Calculated properties

formula, symmetry, method, result
CoNi8, I4/mmm, r2SCAN meta-GGA, per cent change in a-axis length for a unit-cell volume change of 1 per cent 0.32; percentage change in lattice constant c for a volume change of 1% 0.35
nevskite (BiSe), P-3m1, r2SCAN+rVV10, per cent change in a-axis length for a unit-cell volume change of 1 per cent 0.13; percentage change in lattice constant c for a volume change of 1% 0.74
CrSiTe3, R-3, r2SCAN+rVV10, per cent change in a-axis length for a unit-cell volume change of 1 per cent 0.12; percentage change in lattice constant c for a volume change of 1% 0.77
LiNbF6, R-3, r2SCAN meta-GGA, per cent change in a-axis length for a unit-cell volume change of 1 per cent 0.51; percentage change in lattice constant c for a volume change of 1% -0.01
Ni2In-type MnPtGa, -, r2SCAN meta-GGA, per cent change in a-axis length for a unit-cell volume change of 1 per cent 0.24; percentage change in lattice constant c for a volume change of 1% 0.51
NaAlO2, Pna21, r2SCAN meta-GGA, per cent change in a-axis length for a unit-cell volume change of 1 per cent 0.42; per cent change in b-axis length for a unit-cell volume change of 1 per cent 0.15; percentage change in lattice constant c for a volume change of 1% 0.43
cinnabar-type HgSe, P3221, r2SCAN+rVV10, per cent change in a-axis length for a unit-cell volume change of 1 per cent 0.42; percentage change in lattice constant c for a volume change of 1% 0.17
BaSrTi2O6, I4mm, r2SCAN meta-GGA, per cent change in a-axis length for a unit-cell volume change of 1 per cent 0.17; percentage change in lattice constant c for a volume change of 1% 0.66
FeIn2TeO8, Cmmm, r2SCAN+U, per cent change in a-axis length for a unit-cell volume change of 1 per cent 0.30; per cent change in b-axis length for a unit-cell volume change of 1 per cent 0.48; percentage change in lattice constant c for a volume change of 1% 0.22
Magnéli phase Ti7O13, -, r2SCAN+U, per cent change in a-axis length for a unit-cell volume change of 1 per cent 0.36; per cent change in b-axis length for a unit-cell volume change of 1 per cent 0.37; percentage change in lattice constant c for a volume change of 1% 0.33
VTe2, C2/m, r2SCAN+rVV10, per cent change in a-axis length for a unit-cell volume change of 1 per cent 0.48; per cent change in b-axis length for a unit-cell volume change of 1 per cent 0.16; percentage change in lattice constant c for a volume change of 1% 0.22
HgMoO4, C2/c, r2SCAN meta-GGA, per cent change in a-axis length for a unit-cell volume change of 1 per cent -0.09; per cent change in b-axis length for a unit-cell volume change of 1 per cent 0.69; percentage change in lattice constant c for a volume change of 1% 0.24